Computed values

According to r²SCAN+rVV10, the reaction Si-O + H2 → Si-H + H-O of one molecule with one Si-O bond in densified amorphous SiO2 (at one 1.65 Å bond picked for a low transition state, with the attacked Si bonded to 4 O, and the leaving O to 2 Si at an angle of 124° to the bond, before the molecule comes) (remark: the glass is a bond-switching model) has a Bader charge of the attacked Si of 3.25 e and a Bader charge of the leaving O of -1.63 e.